Q: What does BEEF-vdW give for an ultrathin sheet of ScPoBr in Pmmn (2-layer-thick film)?
A: The E_vac − E_VBM is 5.08 eV.

Task: estimate the GGA-PBEsol result for the (10-10) surface of RbAgF2 in R-3m (4.7 Å film).
Answer: E_vac − E_VBM 4.54 eV

Q: What does MGGAC give for a sheet of MgSn2O3 in Pmmn (1 layer)?
A: The E_vac − E_VBM is 5.89 eV.

Q: What does HSE06 hybrid DFT give for the (010) surface of Ga3Al2As3Sb2 in Cm (6.2 Å film)?
A: The E_vac − E_VBM is 5.35 eV.

Q: What does r2SCAN+rVV10 give for a (100)-oriented surface of CaMgGe (calcium magnesium germanide) in Pnma (11.1 Å thick)?
A: The E_vac − E_VBM is 2.11 eV.

Q: What does GGA-PBEsol give for the TlAsF6 (11-20) surface in R-3 (11.3 Å thick)?
A: The E_vac − E_VBM is 8.93 eV.

Q: What does BEEF-vdW give for the ordered Sr0.5Ca0.5ZnSi (11-20) surface in P-3m1 (8.4 Å thick)?
A: The E_vac − E_VBM is 3.81 eV.

Q: What does r2SCAN+D3(BJ) give for an ultrathin sheet of WMoVSe6 (tungsten molybdenum vanadium selenide) in Cm (number of layers: 1)?
A: The E_vac − E_VBM is 5.51 eV.

Q: What does r2SCAN+D3(BJ) give for an ultrathin sheet of ordered Sn0.5Ge0.5Se2 in P21/m (2-layer-thick film)?
A: The E_vac − E_VBM is 6.06 eV.

Q: What does r2SCAN meta-GGA give for a (100)-oriented surface of Mn4CuO8 (manganese copper oxide) in C2/m (7.6 Å thick)?
A: The E_vac − E_VBM is 4.75 eV.

Task: estimate the BEEF-vdW result for an ultrathin sheet of BiIn2Sb3Te9 in Cm (2-layer-thick film).
Answer: E_vac − E_VBM 5.14 eV

Q: What does r2SCAN meta-GGA give for the ordered Cd0.5Zn0.5S0.75Se0.25 (11-20) surface in R3m (8.0 Å thick)?
A: The E_vac − E_VBM is 6.18 eV.

Q: What does vdW-DF-cx give for the ordered In0.25Al0.75P0.5As0.5 (11-20) surface in R3m (10.0 Å thick)?
A: The E_vac − E_VBM is 5.47 eV.

Q: What does LDA+SOC give for an ultrathin sheet of CdPSe2S in C2/m (2-layer-thick film)?
A: The E_vac − E_VBM is 5.87 eV.

Task: estimate the r2SCAN meta-GGA result for the ordered In0.5Ga0.5P0.75As0.25 (010) surface in Cm (6.0 Å thick).
Answer: E_vac − E_VBM 5.68 eV

Q: What does r2SCAN meta-GGA give for the SrAuSbTe3 (010) surface in P21/m (6.6 Å thick)?
A: The E_vac − E_VBM is 4.61 eV.